{"compound": "MgWO4·H2O", "space_group": "P21/c", "method": "DFT-r2SCAN", "volume per atom [Å^3/atom]": 12}
{"compound": "BSF", "space_group": "P3c1", "method": "DFT-HSE06", "calculated smallest direct gap [eV]": 5.48}
{"compound": "Pt5Fe4", "space_group": "I4/mmm", "method": "DFT-r2SCAN", "volume per atom [Å^3/atom]": 14}
{"compound": "Mg3SiSe", "space_group": "R-3m", "method": "r2SCAN+rVV10", "mass density [g/cm3]": 2.64, "E_hull (compound itself excluded from the hull) [meV/atom]": 55, "cohesive energy [eV per atom]": 3.25}
{"compound": "WPoO6", "space_group": "R-3", "method": "r2SCAN+U", "E_form [eV per atom]": -1.3}
{"compound": "SnLi2H6", "space_group": "P42/mnm", "method": "DFT-r2SCAN", "net magnetic moment μ [μB/atom]": 0.0}
{"compound": "BiAg5F8", "space_group": "I-4m2", "system": "(100)-oriented surface", "method": "DFT-r2SCAN", "surface energy per unit area [J/m^2]": 0.4}
{"compound": "Al17Zn6LiTe32", "space_group": "P1", "method": "DFT-HSE06", "net magnetic moment μ [μB/atom]": 0.0}
{"compound": "YAcN2", "space_group": "Pna21", "method": "r2SCANh", "net magnetic moment μ [μB/atom]": 0.0}
{"compound": "ZnPdTi6", "space_group": "Pm-3", "method": "r2SCAN+rVV10", "maximum local magnetic moment [μ_B]": 0.39, "magnetization [T]": 0.00, "absolute DOS spin polarization at EF [%]": 0.00, "energy of the lowest non-ferromagnetic order relative to the ferromagnetic state [meV per magnetic atom]": -6}
{"compound": "Ba8K4SbAs3O4", "space_group": "Pm", "system": "(001)-oriented surface", "method": "r2SCAN+rVV10", "electron affinity Eea calculated with a semilocal XC functional [eV]": 0.55, "semi-local DFT ionization potential (IP) [eV]": 1.89}
{"compound": "NbSi", "space_group": "Cmcm", "system": "(111)-oriented surface", "method": "the study of adsorption in BEEF-vdW (on RPBE's structures)", "BEEF-vdW ensemble spread of the H* binding energy [eV]": 0.07}
{"compound": "ordered Mg0.5Zn0.5SiP2", "space_group": "I-4", "method": "DFT-HSE06", "E_form [eV per atom]": -0.4}
{"compound": "Th7Ni2O12", "space_group": "P-3m1", "method": "DFT-r2SCAN", "mass density [g/cm3]": 10.06, "E_hull (compound itself excluded from the hull) [meV/atom]": 36, "cohesive energy [eV per atom]": 7.66, "electronic density of states at the Fermi level N(EF) [per eV per atom]": 0.09}
{"compound": "Co27Mn26Ce", "space_group": "Pm-3m", "method": "DFT-r2SCAN", "volume per atom [Å^3/atom]": 12}
{"compound": "SnSrF6", "space_group": "R-3", "method": "DFT-r2SCAN", "DOS effective mass of electrons mde [mₑ]": 0.64, "hole density-of-states effective mass [mₑ]": 45.40, "electron effective mass in the lightest direction [mₑ]": 0.60, "m*e along the heaviest axis [mₑ]": 0.68, "splitting between the spin-up and spin-down conduction band minima [eV]": 0.00, "smallest energy separation to the next band among states near the valence band maximum [eV]": 0.00}
{"compound": "Co2BaF6", "space_group": "Fm-3m", "system": "(211)-oriented surface", "method": "DFT-r2SCAN", "surface energy per unit area [J/m^2]": 0.7}
{"compound": "Fe2Ge", "space_group": "P-3m1", "method": "DFT-r2SCAN", "volume per atom [Å^3/atom]": 13}
{"compound": "SnInCu2", "space_group": "P4/mmm", "method": "DFT-r2SCAN", "net magnetic moment μ [μB/atom]": 0.0}
{"compound": "Ti2Cu3LiO6", "space_group": "C2/m", "method": "DFT-r2SCAN", "energy gain on self-trapping of an excess electron [eV]": 0.10, "self-trapped electron level depth [eV]": 0.53}
{"compound": "AlLa2N3", "space_group": "C2/c", "system": "neutral nitrogen vacancy defect (Vac_{N}), N-rich growth conditions", "method": "DFT-r2SCAN", "ΔEf [eV]": 3.6}
{"compound": "AlCoO3", "space_group": "R3c", "method": "TASK", "calculated difference between the minimum direct gap and the fundamental gap with the TASK functional [eV]": 0.01}
{"compound": "BiAc3S3", "space_group": "R3c", "system": "(11-20)-oriented surface", "method": "r2SCAN+rVV10", "surface energy per unit area [J/m^2]": 0.9}
{"compound": "BaFeO2", "space_group": "P42/mmc", "method": "r2SCAN+U", "modulus of elasticity in shear [GPa]": 48, "elastic modulus (E) [GPa]": 125}